{"compound": "Pt3 S5 Se5 Zr2", "space_group": "P3m1, #156", "system": "Te_Se (site 5 of 5), 1 in 15", "method": "HSEsol", "calculated max. energy gap near EF [eV]": 0.544, "calculated E_LUMO − E_HOMO [eV]": 0.544}
{"compound": "Bi1 Ir1 Sc1(110)", "space_group": "F-43m, #216", "system": "4.5 Å film", "method": "r²SCAN", "calculated energy gap [eV]": 0.00}
{"compound": "Rb3 Se3 Ta1 Te1", "space_group": "Cmc2_1, #36", "method": "LDA", "remark": "doubtful: it includes the strain energy of another functional's geometry", "E_form [eV atom⁻¹]": -1.07}
{"compound": "In1 Y2 Zn1", "system": "film with its surfaces parallel to the (110) planes, about 10 Å thick", "method": "SG4", "electronic DOS in a window of about ±0.2 eV centered on the Fermi energy [states/eV per atom]": 0.985}
{"compound": "Ge2 Mg3", "space_group": "P4_32_12, #96", "method": "PBEsol", "electronic DOS in a window of about ±0.4 eV centered on the Fermi energy [states/eV per atom]": 0.311}
{"compound": "Ni2HfGe2", "space_group": "I4/mmm", "system": "Cu substituting for Ni, 10% Cu", "method": "r²SCAN", "lattice parameter along the a axis [Å]": 3.807, "lattice parameter c [Å]": 10.01, "average distance from the dopant site to its 4 nearest neighbors [Å]": 2.351, "change in cell volume per atom [%]": 0.422}
{"compound": "Cs1 O1 Rb1(11-20)", "space_group": "R3m, #160", "system": "6.2 Å film", "method": "r²SCAN", "ionization energy [eV]": 2.27}
{"compound": "ordered Cd0.5Hg0.5Se", "space_group": "Cm, #8", "method": "Stillinger-Weber (force field)", "arithmetic mean of the Voigt and Reuss shear moduli [GPa]": 24.52, "Young's modulus (Voigt–Reuss–Hill average) [GPa]": 63.65, "Poisson's ratio (Voigt–Reuss–Hill average)": 0.298, "aggregate compressional wave velocity VP [km s⁻¹]": 3.489, "transverse acoustic velocity vT in polycrystalline form [km s⁻¹]": 1.871, "Debye characteristic temperature from elastic data [K]": 205.1}